{"formula": "CH3(ads) on clean Ru(0001)", "case": "associative (non-dissociative) adsorption at 0.99 nm⁻²", "xc": "r2SCAN+rVV10", "net Bader charge of the adsorbate [e]": -0.32, "change in work function on adsorption (ΔΦ) [eV]": -0.38, "adsorbate magnetic moment, Hirshfeld spin analysis, magnitude [μB]": 0.00}